Simulation summary

Formula  Case  Theory  Remark  Log10 of the forward rate constant in s⁻¹ (200 °C)  Log10 of the forward rate constant in s⁻¹ (300 °C)  Log10 of the forward rate constant in s⁻¹ (400 °C)
reaction Rh(EtCp)(chd)* → Rh(chd)* + (EtCp)* on Rh(211)  chd: 1,3-cyclohexadiene  harmonic transition-state theory on optB88-vdW//rev-vdW-DF2  the same calculation in rev-vdW-DF2 missed its lab check on barriers; an adsorbate's ring lies on the surface, and has nearly left its metal; DFT didn't follow the whole path; the saddle is mainly another motion than the bond's breaking  12.5  12.6  12.7